orthorhombic Ti2TaAl5 in Pmmm by GGA-PBEsol → K_0 127 GPa
Mg2Zn4Se5Te in P3m1 by r²SCAN → frequency of the lowest Γ-point optical mode (negative values denote imaginary frequencies) 25.41 cm⁻¹